Simulation summary

- interstitial oxygen near the 4H-SiC(0001)/Al₂O₃ interface, 0.4 Å into the amorphous Al2O3 from interface 2, the C face, (000-1), of 4H-SiC against Al2O3, bonded to 3 Si at charge +2, bonded to 2 Al + 1 C at charge -2: HSE06 (remark: one site in one model) total spin moment in charge state 0 0.00 Bohr magnetons, nearest-neighbour distance of the O atom (O–C), q = 0 1.425 Å, net atomic charge on the O atom from IAO population analysis, charge state 0 -0.68 e
- reaction Cu(acac)2(g) + H2(g) → Cu(s) + 2 Hacac(g), Hacac: acetylacetone (enol), acac: acetylacetonate: ωB97M(2) with measured sublimation enthalpies (remark: the same calculation in ωB97M-V missed its lab check) ΔrH(298 K) -0.95 eV
- (101̄6)[12̄10] symmetric tilt GB in hcp Hf: r2SCAN (remark: this method missed its lab check) grain boundary energy 0.966 J/m^2, excess volume per unit area 0.20 Å
- dissociation of adsorbed CH₂CHCH into adsorbed CH₂CCH and H on Rh(100): RPBE//rev-vdW-DF2 (remark: not checked against measurements) ΔrE for separately adsorbed species -0.32 eV